Crystal  Space group  System  Theory  Result
L12-ordered CuAu₃  -  Sb substituting for Au (SbAu), 1 in 24  r²SCAN  cell length a 4.028 Å; mean distance between the dopant and its 12 nearest neighbours 2.895 Å; volume change per atom 1.174 %
Ba6NiCu  P-31c  Zn substituting for Ni, 1 in 4  r²SCAN  cell length a 7.892 Å; cell parameter along the c axis 15.16 Å; mean distance between the dopant and its 6 nearest neighbours 3.343 Å; volume change per atom 1.703 %
RuK₂F₂Cl₄  C2/m  -  r²SCAN  cell length a 11.10 Å; lattice parameter b 6.976 Å; cell parameter along the c axis 6.911 Å
Co₄Fe  P6̄m2  Pd substituting for Co (PdCo) (site 1 of 5), 4.17% Pd  PBEsol  cell length a 2.470 Å; cell parameter along the c axis 20.15 Å; mean distance between the dopant and its 12 nearest neighbours 2.506 Å; volume change per atom 2.757 %